Computed values

Crystal	Symmetry	Theory	Magnetic moment [μB per atom]
Y4B3	I4/mmm, no. 139	DFT (r2SCAN)	0.0
CaY2O4	Fd-3m	DFT (r2SCAN)	0.0
MoVScO7	P-1, no. 2	r2SCAN+rVV10	0.0
ordered Ta0.5Nb0.5O2	P2_1, no. 4	DFT (r2SCAN)	0.0